Simulation summary

* Al₃Hf [No. 139], V_Al defect, Al sublattice 4d, Strukturbericht D0_22: RPBE + defect scattering theory (remark: not checked against measurements) Tr(Δρ0)/(3c) (c → 0) 20.1 μΩ cm per at.%
* transition state in the aqueous cleavage of the Ga-O bond of Ga(OH)2(H2O)-OGa(OH)2(H2O) (a cluster model of Ga2O3) by OH⁻, 3 further explicit waters, etchant at 1 mol/L, hydrolysis; at this point: Ga-O breaks: B3LYP-D4/C-PCM Ga–O distance to the leaving group 2.676 angstrom, imaginary frequency magnitude 78 cm⁻¹
* Cu [Fm-3m], free-standing 1.86 nm thick (111) film, 9 atomic layers, with 9 H atoms/nm² adsorbed in an ordered layer on the top face: r²SCAN (remark: this method missed its lab check on elements' work functions) average work function of the top and bottom surfaces 4.82 eV
* fluorinated bixbyite In2O3(111), with 3.4 bridging F per nm², surface In atom (bonded to 5 O; 1.5 Å below the surface's top heavy atom; one of 6 alike): r2SCAN on r2SCAN+rVV10 geometries atoms-in-molecules (AIM) charge on In in the ground state 1.93 e, q_Bader(In) with the core hole (hole charge included) 2.35 e, spread of the In 3d5/2 initial-state shifts across like atoms (highest minus lowest) 0.14 eV
* amorphous InGaZnO₄ generated with a cooling rate of 3 K/ps, O atom (bonded to 2 In and 2 Zn; 2.46 Å from the defect) at an O vacancy holding two H (charge 0; as two H on metals; the missing O was bonded to 2 In and 1 Zn; nearest metals In at 2.0 Å, In at 2.1 Å, Zn at 2.2 Å, Ga at 2.9 Å and Zn at 3.3 Å): r²SCAN (remark: not checked against measurements; a learned potential made the glass; with the core hole its sign may differ) initial-state ΔBE(O 1s) vs. the O mean in the defect-free film 0.25 eV, O 1s binding energy shift without final-state effects, relative to the same atom in the absence of the defect 0.56 eV
* reaction GeFBr(g) → GeBr(g) + F(g): PBE0-D3(BJ)//ωB97X-D3(BJ) (remark: not checked against measurements) bond dissociation energy at 0 K 5.24 eV
* oxygen-vacancy–hydrogen complex near the interface of an amorphous Al₂O₃ film on amorphous InGa₃Zn₂O₈, in the amorphous InGa₃Zn₂O₈, 1.1 Å away from interface 1: r²SCAN (remark: one site in one model; a metastable level in HSE06; the glass itself may hold the carrier; the passivant doesn't stay bonded at the defect; includes a wider rearrangement of the stack; the same calculation in HSE06 missed its lab check) trap energy ET − EV for the +2/+1 transition, with respect to the a-InGa₃Zn₂O₈ valence band 1.50 eV
* Sc3NiC4 [Immm], r2SCAN structure, axes a < b < c: HSE ⟨vF⟩ 5.58 ×10⁵ m/s
* β-Si₃N₄(0001) termination carrying 6.0 NH₂ + 6.0 NH per nm², surface Si atom (bonded to 3 N, and to O of the adsorbate; 1.4 Å below the adsorbate-free surface's top heavy atom) beside reacted MeCHO (turned into C2H6NO (with NH2 from the slab, on Si)), adsorbed at an areal density of 0.67/nm²: PBEsol ΔSCF on r2SCAN+rVV10 geometries (remark: its lab check passed, but had no case like this; other products may be lower) BE(Si 2p3/2) relative to E_vac of the surface prior to adsorption (single-line experimental calibration) 104.86 eV, ΔBE(Si 2p3/2) vs. the substrate peak 0.31 eV
* wurtzite GaN(0001) capacitor with shorted NiAl(110) electrodes, film thickness 8 cation planes, CsCl-structured NiAl strained in-plane to match the film, atomically sharp interfaces, single-domain state: r2SCAN+rVV10 (remark: not checked against measurements) lower principal misfit strain in the electrode fitted to the film (+ tensile, − compressive) -3.6 %, first principal strain ε1 of the electrode lattice-matched to the film (tension positive) -1.6 %
* oxygen vacancy (V_O) in amorphous indium gallium oxide with In:Ga = 3:1, number of atoms: 180, sample index: 1: HISS + transition-state theory with r2SCAN prefactors (remark: a learned potential made the glass; not checked against measurements) log10(D [cm²/s]) (q = +2, T = 100 °C) -21.0, log10(D [cm²/s]) (q = +2, T = 200 °C) -17.0, log10(D [cm²/s]) (q = +2, T = 300 °C) -14.4, log10(D [cm²/s]) (q = +2, T = 400 °C) -12.6
* vacancy-compensated Ca-doped Pca2₁ HfO₂, Ca on 3.12% of cation sites and vacancies on 1.56% of O sites, (001) layer strained biaxially by -3%, random alloy modelled by a single Hf₃₁CaO₆₃ SQS, no domain walls, long axis as 1 and polarization direction as 3, fluorite taken as the nonpolar reference: DFT-LDA (remark: not checked against measurements; functionals disagree widely) piezoelectric tensor element e33 -0.59 C m⁻²
* CH₂C(C)O adsorbed on the Mo (321) facet: rev-vdW-DF2 net QTAIM charge on the adsorbate -1.71 e, ΔΦ upon adsorption (1 adsorbate per 1.11 nm²) 0.02 eV, top harmonic vibrational frequency of the adsorbed species 3084 cm⁻¹
* amorphous In-Zn oxide (In:Zn = 1:1), O atom (bonded to 3 In and 1 Zn at 1.94 to 2.21 Å), defect-free, quenched sample 4: r²SCAN (remark: such values missed their lab check; a learned potential made the glass) oxygen-17 quadrupolar coupling C_Q -2.38 MHz, quadrupole asymmetry parameter η 0.50
* monolayer of NbOBr₂ isostructural with NbOI₂, relaxed from an initially polar configuration at a biaxial strain of +4%: GGA-PBEsol (remark: not checked against measurements) vacuum-aligned VBM (upper-side vacuum) -5.525 eV, E_CBM w.r.t. the vacuum above the top surface -4.516 eV
* H-covered GaN(0001), neutral Mg atom on Ga's site, H on three top atoms in four, 1.05 nm² cell: HSE06-D3(BJ)//r2SCAN+rVV10 (remark: r2SCAN+rVV10 missed its lab check; the polar slab has an unscreened field) segregation energy from the fifth atomic layer to the top atomic layer (a threefold site) (negative if favourable) -0.29 eV, E_seg (atomic layer 5 → 3, negative if favorable) 0.07 eV